Simulation summary

amorphous InGaZnO_x (In/Ga/Zn molar ratio 4/2/3), In atom (with a share of the trapped electrons; neighbours O at 2.08, 2.11 and 2.13 Å; nearest metal Zn at 2.63 Å; 3.43 Å from the defect) at interstitial H (charge -1; as a hydroxyl; nearest metals Zn at 2.3 Å, Zn at 2.3 Å, Zn at 2.5 Å, In at 2.7 Å and In at 3.1 Å) by r2SCAN meta-GGA (remark: not checked against measurements; a learned potential made the glass; it may ionize in a larger cell; metals trap two of the electrons, and in HSE06 such forms are almost never as stable as charge +1; without the cell's charged background, about 0.2 eV higher per unit of positive charge; with the core hole its sign may differ) => initial-state In 1s core-level shift (CLS) from the mean In binding energy in the defect-free film -0.25 eV, ΔEB(In 1s, initial state) with respect to the same site in the defect-free cell -0.03 eV
amorphous InGaZnO_x (In/Ga/Zn molar ratio 2/1/1), In atom (bonded to 5 O; 3.85 Å from the defect) at interstitial H (charge +1; as a hydroxyl; nearest metals In at 2.4 Å, In at 2.5 Å, Ga at 2.6 Å, In at 2.8 Å and In at 3.0 Å) by r2SCAN meta-GGA (remark: not checked against measurements; a learned potential made the glass; without the cell's charged background, about 0.2 eV higher per unit of positive charge; with the core hole its sign may differ) => initial-state In 1s core-level shift (CLS) from the mean In binding energy in the defect-free film 0.25 eV, ΔEB(In 1s, initial state) with respect to the same site in the defect-free cell 0.09 eV
amorphous In-Ga-Zn oxide (In:Ga:Zn = 10:1:1), In atom (bonded to 6 O; 3.96 Å from the defect) at interstitial H (charge +1; as a hydroxyl; nearest metals Zn at 2.2 Å, In at 2.6 Å, In at 2.7 Å, In at 2.8 Å and In at 2.9 Å) by r2SCAN meta-GGA (remark: not checked against measurements; a learned potential made the glass; without the cell's charged background, about 0.2 eV higher per unit of positive charge; with the core hole its sign may differ) => initial-state In 1s core-level shift (CLS) from the mean In binding energy in the defect-free film -0.76 eV, ΔEB(In 1s, initial state) with respect to the same site in the defect-free cell 0.03 eV
amorphous InGaZnO_x (In/Ga/Zn molar ratio 5/1/6), In atom (bonded to 6 O; 3.86 Å from the defect) at an O vacancy holding two H (charge 0; as two H on metals; the missing O was bonded to 1 In, 1 Ga and 1 Zn; nearest metals Zn at 1.9 Å, Ga at 1.9 Å, In at 2.3 Å, Zn at 3.4 Å and Zn at 3.5 Å) by r2SCAN meta-GGA (remark: not checked against measurements; a learned potential made the glass; with the core hole its sign may differ) => initial-state In 1s core-level shift (CLS) from the mean In binding energy in the defect-free film -0.51 eV, ΔEB(In 1s, initial state) with respect to the same site in the defect-free cell -0.16 eV
amorphous In-Ga oxide (In:Ga = 3:1), In atom (bonded to 6 O; 3.74 Å from the defect) at an O vacancy holding two H (charge +2; as one H on metal and a hydroxyl; the missing O was bonded to 1 In and 2 Ga; nearest metals Ga at 1.7 Å, Ga at 2.2 Å, In at 2.4 Å, In at 3.2 Å and Ga at 3.4 Å) by r2SCAN meta-GGA (remark: not checked against measurements; a learned potential made the glass; includes a lasting rearrangement of the glass; without the cell's charged background, about 0.2 eV higher per unit of positive charge; with the core hole its sign may differ) => initial-state In 1s core-level shift (CLS) from the mean In binding energy in the defect-free film 0.22 eV, ΔEB(In 1s, initial state) with respect to the same site in the defect-free cell 0.11 eV
a-InGaZnO₄ (cooling rate 3 K/ps), In atom (bonded to 5 O; 3.03 Å from the defect) at interstitial H (charge +1; as a hydroxyl; nearest metals Ga at 2.3 Å, Ga at 2.7 Å, In at 2.8 Å, Zn at 2.9 Å and In at 3.0 Å) by r2SCAN meta-GGA (remark: not checked against measurements; a learned potential made the glass; includes a lasting rearrangement of the glass; without the cell's charged background, about 0.2 eV higher per unit of positive charge; with the core hole its sign may differ) => initial-state In 1s core-level shift (CLS) from the mean In binding energy in the defect-free film -0.06 eV, ΔEB(In 1s, initial state) with respect to the same site in the defect-free cell 0.04 eV
amorphous In-Ga-Zn oxide (In:Ga:Zn = 3:1:2), In atom (bonded to 6 O; 3.65 Å from the defect) at an O vacancy holding two H (charge 0; as two H on metals; the missing O was bonded to 1 In, 1 Ga and 2 Zn; nearest metals Zn at 1.9 Å, Ga at 1.9 Å, Zn at 2.2 Å, In at 2.8 Å and Ga at 3.4 Å) by r2SCAN meta-GGA (remark: not checked against measurements; a learned potential made the glass; with the core hole its sign may differ) => initial-state In 1s core-level shift (CLS) from the mean In binding energy in the defect-free film -0.45 eV, ΔEB(In 1s, initial state) with respect to the same site in the defect-free cell -0.35 eV
amorphous InGaZnO_x (In/Ga/Zn molar ratio 3/1/1), In atom (bonded to 4 O; to 5 O without the defect; 2.64 Å from the defect) at an O vacancy (charge 0; the missing O was bonded to 2 In and 1 Ga; nearest metals Ga at 1.6 Å, In at 1.9 Å, In at 2.6 Å, In at 3.5 Å and In at 3.7 Å) by r2SCAN meta-GGA (remark: not checked against measurements; a learned potential made the glass; it may ionize in a larger cell; with the core hole its sign may differ) => initial-state In 1s core-level shift (CLS) from the mean In binding energy in the defect-free film 0.70 eV, ΔEB(In 1s, initial state) with respect to the same site in the defect-free cell 0.24 eV